{"formula": "Ru diffusion along the Σ11 (113)[1-10] symmetric tilt grain boundary in fcc Rh", "xc": "DFT-r2SCAN", "remark": "this method missed its lab check; not relaxed in its magnetic state", "energy of the Ru–vacancy pair on the Rh lattice sites above the Ru ground-state configuration there [eV]": 1.53}